Computed values

At the DFT (PBE) level, CaSrTi2O6 (P4/mmm) shows a lattice constant a of 3.914 Å, a lattice constant c of 7.824 Å, a density of 4.425 g/cm³ and a mean distance to the nearest neighbour of 2.110 Å.